baddeleyite-type HfO2, Si_Hf-Ta_Hf pair, charge 0, spin 1/2, about C1 symmetry, nucleus: Ta with 7 O at 1.97 to 2.24 Å, part of the defect, 4.0 Å from the atom with the most spin; PBEsol on HSE06 geometries (remark: transition-metal guests' couplings missed their lab check; the isotropic part lacks core polarization); dipolar hyperfine coupling constant of ¹⁸¹Ta (T in A∥ = a_iso + 2T): 2.40 MHz
HfO4Zr (Pc), Ta_Hf-O_i pair, polar orthorhombic phase, Hf and Zr in alternate (001) planes, charge -2, spin 1/2, about C1 symmetry, nucleus: Ta with 8 O at 2.00 to 2.65 Å, part of the defect and with the most spin; DD-PBE0 on HSE06 geometries (remark: transition-metal guests' couplings missed their lab check; the orbital term is left out, and may be large; the isotropic part lacks core polarization); dipolar hyperfine coupling constant of ¹⁸¹Ta (T in A∥ = a_iso + 2T): 57.6 MHz